Computed values

## clean Al(111), surface Al atom (bonded to 6 Al, and to Cl of the adsorbate; 0.3 Å above the adsorbate-free surface's top heavy atom) beside the adsorbed product of the step SiH2Cl* → SiH2* + Cl* (earlier: SiH2Cl2 dissociates at its bond to Cl), adsorbate coverage of 0.91 per nm²
PBEsol ΔSCF on r²SCAN+rVV10 geometries results
remark: its lab check passed, but had no case like this; the product may have lower forms
binding energy of the Al 2p3/2 photoemission line (zero at the Fermi level, calibrated using one measured line): 73.00 eV
XPS chemical shift of Al 2p3/2 from the substrate component: 0.35 eV